Computed values

* rhombohedral Zn3HgSeTe3 (space group R3m, no. 160), P = 3 GPa: GGA-PBEsol volume 26.6 Å³ per atom
* trigonal scandium aluminum nitride (ScAlN2) (space group P3m1, no. 156): r²SCAN volume 12.4 Å³ per atom